At the DD-r2SCAN level, a rhenium substitutional on aluminum (ReAl) in sapphire (aluminum(III) oxide) (net spin 1 μB at charge +3 and 2 μB at charge +2) (remark: such values missed their lab check) shows a vertical emission energy if radiative (electron capture at charge +3) of 7.05 eV, a vertical photoionization energy (electron release from charge +2) of 9.53 eV, a vertical emission energy if radiative (hole capture at charge +2) of 0.62 eV and a vertical photoionization energy (hole release from charge +3) of 3.10 eV.

At the r2SCAN+rVV10 level, the band of the bend of CH bonded to two C and Ru (the 3rd highest in wavenumber of 3 such; 5 modes per cell) at the reacting site before the step O-Ru(EtCp)* + N2H4 → O-Ru(NHNH2)* + EtCpH (earlier: Ru(EtCp)(dmpd) binds at O-H and loses dmpd as Hdmpd; dmpd = 2,4-dimethylpentadienyl) on α-cristobalite SiO2(101) with 4.9 single silanols per nm² (1.6 nm² cell) (remark: such values missed their lab check in r2SCAN+rVV10) shows a harmonic wavenumber (intensity-weighted mean) of 855 cm-1 and a harmonic wavenumber with D in place of H of 666 cm-1.

At the PBEsol on r2SCAN geometries level, interstitial Pd in TaN (P-6m2) (remark: not checked against measurements; it pushes an atom of N off its site) shows a solution energy (against bulk Pd) of 11.98 eV.

According to r2SCAN+rVV10//rev-vdW-DF2, CH3CHCH2* scission to CH2CHCH2* + H* on Si-terminated IrSi (011) (axis convention b < a < c) precovered by 15.3 Si nm⁻² (1.57 nm² cell) (remark: the same calculation in rev-vdW-DF2 missed its lab check on clean surfaces' barriers; the barrier may be too high, as the path starts above the reactants' lowest state; the layer is metastable) has an energy of the transition state relative to the gas-phase reactant of -0.23 eV and an energy of the transition state less that on the clean surface, both relative to the gas of 0.44 eV.

According to HSE06-D3(BJ)//r2SCAN+rVV10 with a CCSD(T) cluster correction, the reaction O-H* + O-Ti(NMe2)3* → (O)2Ti(NMe2)2* + HNMe2 (later ligand exchange; following O-H* + Ti(NMe2)4 → O-Ti(NMe2)3* + HNMe2; the grafted Ti is bonded to one O of the surface) on Si(100)-(2×1) with one Si–OH and one Si–H on every dimer (same-side OH ordering along the row) (1.18 nm² cell) (remark: r2SCAN+rVV10 missed its lab check on barriers; may be largely strain; the saddle covers only part of the step) has an activation barrier of 0.29 eV, a reverse barrier (from the adsorbed products) of 0.84 eV and an overall barrier (largest rise from any state to a later one, desorption included) of 0.53 eV.

At the DD-PBE0 on HSE06 geometries level, the tungsten–lanthanum complex (WHf–LaHf) in ordered Hf0.5Zr0.5O2 (Pc) (polar orthorhombic phase, Hf and Zr in alternate (001) planes, charge -1, spin 1, about C1 symmetry, nucleus: Hf with 7 O at 2.04 to 2.24 Å, 3.46 Å from the atom with the most spin) (remark: hardly checked against measurements for such a metal; the isotropic part lacks core polarization) shows an isotropic ¹⁷⁷Hf hyperfine coupling a of 7.12 MHz and an axial ¹⁷⁷Hf hyperfine coupling b (A∥ = a + 2b) of 0.30 MHz.

According to HSE06 on r2SCAN geometries, an In atom (bonded to 6 O; to 5 O without the defect; 3.21 Å from the defect) at an O vacancy (charge 0; the missing O was bonded to 3 Ga; nearest metals Ga at 1.4 Å, Ga at 1.6 Å, Ga at 2.3 Å, In at 3.2 Å and In at 3.7 Å) in amorphous In-Ga oxide (In:Ga = 1:2) (remark: such values missed their lab check, which had only other elements; a learned potential made the glass; includes a lasting rearrangement of the glass) has a quadrupole coupling C_Q of ¹¹⁵In of -288 MHz.

At the DD-PBE0 on HSE06 geometries level, the oxygen–germanium complex (O_i–Ge_La) in hexagonal lanthanum sesquioxide (P-3m1) (charge 0, spin 1/2, about C1 symmetry, nucleus: La with 8 O at 2.39 to 2.82 Å, 2.82 Å from the atom with the most spin, mean of 2 alike) (remark: this charge is never the stable one; the isotropic part lacks core polarization) shows an isotropic ¹³⁹La hyperfine coupling a of -18.5 MHz and an axial ¹³⁹La hyperfine coupling b (A∥ = a + 2b) of -1.44 MHz.

According to B3LYP-D4/C-PCM with no outer waters, the aqueous [Sc(C3H2O4)2(H2O)2]⁻ ion (octahedral, singlet, ligand bound by 4 carboxyl O; ligand, in any protonation state: malonate) has a highest harmonic wavenumber of 3828 cm-1.

At the binary-encounter-Bethe (BEB) theory on G0W0 levels//ωB97X-D3(BJ) level, gaseous RuI3 (name: ruthenium triiodide) (remark: not checked against measurements) shows a total electron-impact ionization cross section at 70 eV of 22.0 Å², a total electron-impact ionization cross section at 100 eV of 20.4 Å², a total electron-impact ionization cross section at 200 eV of 15.1 Å², a total electron-impact ionization cross section at 500 eV of 8.49 Å² and a total electron-impact ionization cross section at 1000 eV of 5.05 Å².

At the r2SCAN meta-GGA level, an O atom (bonded to 3 In at 2.04 to 2.10 Å) in amorphous In-Ga-Zn-O (In:Ga:Zn = 3:2:1) (defect-free, quenched sample 5) (remark: such values missed their lab check; a learned potential made the glass) shows a quadrupole coupling C_Q of ¹⁷O of 5.29 MHz and a field-gradient asymmetry η of 0.64.

At the PBEsol on HSE06 geometries level, a cobalt substitutional on zirconium (CoZr) in baddeleyite (zirconium(IV) oxide) (charge -1, spin 2, about C1 symmetry, nucleus: Co with 5 O at 1.89 to 2.30 Å, part of the defect and with the most spin) (remark: not checked against measurements) shows a quadrupole coupling eQVzz/h of ⁵⁹Co of 154 MHz.